Simulation summary

SrCuO6I (P312)
functional: PBEsol
G_VRH: 43.85 GPa
VRH-averaged elastic modulus E: 113.8 GPa
C11: 188.8 GPa
C12: 85.17 GPa
C13: 54.81 GPa
C33: 114.0 GPa

Y2S2Se (Immm)
functional: r2SCAN
me*: 0.47 m0

ZnTl2SiTe4 (I-42m, no. 121)
functional: r2SCAN
cell length a: 8.573 Å
lattice parameter c: 6.825 Å
ρ: 6.705 g cm⁻³
average nearest-neighbor distance: 2.777 Å
Tl–neighbour distance averaged over the 10 closest atoms: 3.591 Å

elemental sulfur (S) (P3221, no. 154), uniaxial [0001] strain of -0.75%
functional: PET-OMat-S+D3(BJ) (machine-learned potential)
remark: doubtful: it relaxed to a cell whose proportions differ from the given one's by over 8%
E(ε) − E(0): 0.492 meV atom⁻¹
axial stress under uniaxial loading (tensile positive): -0.905 GPa

CsRbLi2I4 (Imm2), +1% biaxial strain in the (100) plane
functional: r2SCAN
orientationally averaged electronic relative permittivity εr,∞: 2.895
isotropically averaged refractive index n(λ → ∞): 1.702

MoTa3Ge2C2 (P3m1, no. 156)
functional: HSE06
formation energy per atom: -0.47 eV atom⁻¹

Al3BP3Sb (P3m1, no. 156), external pressure of 4 GPa
functional: HSE06
lowest zone-centre optic mode frequency (negative when imaginary): 41.44 1/cm

PbCu2GeCl6 (R-3, no. 148)
functional: MACE-MPA-0 (machine-learned potential)
bulk modulus: 31 GPa

AlAuTe2 (I-42d, no. 122)
functional: HSE06
calculated bandgap: 1.15 eV

PdCoSi (F-43m, no. 216)
functional: LDA (VWN)
calculated bandgap: 0.00 eV

BiNaTe2 (R-3m, no. 166)
functional: BLYP
calculated direct gap Eg,dir: 1.163 eV

AlMgAu6 (Fm-3m, no. 225)
functional: HSE06
formation energy per atom: -0.29 eV atom⁻¹

CuSr2Ge (Amm2, no. 38)
functional: r2SCAN
near-Fermi-level density of states (DOS, window half-width ≈ 0.2 eV): 0.563 states/eV per atom
⟨vF⟩: 3.552 10⁵ m/s
ħω_p (directional average): 2.895 eV
(ρλ)_avg over directions: 24.36 10⁻¹⁶ Ω m²

NiCoTa (Imma, no. 74)
functional: revTPSS
remark: doubtful: the cell and its end members may not have kept one structure
TaCo2–TaNi2 mixing energy (Fd-3m endmembers as reference): -8.738 meV atom⁻¹

AlCuNiSc (F-43m, no. 216)
functional: MACE-MPA-0 (machine-learned potential)
volume per atom: 14.5 Å3/atom

potassium cyanide (KCN) (Pnma, no. 62)
functional: r2SCAN
remark: without LO-TO splitting
highest-frequency Γ mode without LO–TO splitting: 2142 1/cm

ZnCuIrZr (I-4m2, no. 119)
functional: r2SCAN
ρ: 11.19 g cm⁻³
average nearest-neighbor distance: 2.749 Å
cell length a: 4.064 Å
lattice parameter c: 7.408 Å
mean distance d_avg of the 12 nearest atoms from the Cu site: 2.791 Å

SnFeLa3 (P4mm, no. 99)
functional: PET-OMat-S (machine-learned potential)
remark: without LO-TO splitting
highest-frequency Γ mode without LO–TO splitting: 169 1/cm

NiNa2O2 (R-3m, no. 166)
functional: rev-vdW-DF2
net magnetization: 0.26 μB per atom

Rb2Ca2SbBi (P4mm), -3% uniaxial strain along [100]
functional: r2SCAN
calculated bandgap: 1.71 eV

Bi2CaS3O (Cm, no. 8)
functional: r2SCAN
ρ: 5.402 g cm⁻³
average nearest-neighbor distance: 2.494 Å
cell length a: 13.53 Å
lattice parameter b: 3.956 Å
lattice parameter c: 6.930 Å
conventional unit-cell parameter β: 109.0 °

titanium(IV) phosphide (Ti3P4) (Pnma, no. 62)
functional: r2SCAN
formation energy per atom: -0.96 eV atom⁻¹

AgAu5 (P-62m, no. 189)
functional: PBEsol
near-Fermi-level density of states (DOS, window half-width ≈ 0.2 eV): 0.292 states/eV per atom
ħω_p (directional average): 8.251 eV
intraband plasma frequency ωp (E ∥ ab): 8.229 eV
c-axis unscreened plasma energy: 8.295 eV
(ρλ)_avg over directions: 8.916 10⁻¹⁶ Ω m²
(ρλ)_ab: 8.857 10⁻¹⁶ Ω m²

Zr2CoNi (P21/m)
functional: MACE-MPA-0 (machine-learned potential)
G_VRH: 36.90 GPa
VRH-averaged elastic modulus E: 101.1 GPa
ν_VRH: 0.370
longitudinal wave speed cL in a polycrystal: 4.891 km s⁻¹
S-wave velocity of the polycrystalline material: 2.218 km s⁻¹
Debye temperature derived from elastic moduli: 291.8 K

ZnNa2SiS2Se2 (Fmm2, no. 42)
functional: r2SCAN
ρ: 3.099 g cm⁻³
average nearest-neighbor distance: 2.353 Å
cell length a: 7.539 Å
lattice parameter b: 7.758 Å
lattice parameter c: 13.25 Å
mean distance d_avg of the 4 nearest atoms from the Zn site: 2.442 Å

WZr4 (I4/m, no. 87), cell parameters taken from Ta4W
functional: HSE06
calculated bandgap: 0.00 eV

strontium carbonate (SrCO3) (R3m, no. 160)
functional: HSE06
calculated direct gap Eg,dir: 6.468 eV

In4AgNi (P4/mmm, no. 123)
functional: HISS
lowest zone-centre optic mode frequency (negative when imaginary): 72.39 1/cm

Nb2Co3O8 (P-1, no. 2)
functional: r2SCAN
remark: without LO-TO splitting
highest-frequency Γ mode without LO–TO splitting: 782 1/cm

Mo3S5Te (Cm, no. 8)
functional: rVV10
volume per atom: 19.9 Å3/atom

La4Zn4As3P (Imm2)
functional: r2SCAN
volume per atom: 22.1 Å3/atom

Al2AuNb (P4/mmm, no. 123), +2% equibiaxial strain in (100)
functional: PET-OMat-S (machine-learned potential)
remark: without LO-TO splitting
highest-frequency Γ mode without LO–TO splitting: 308 1/cm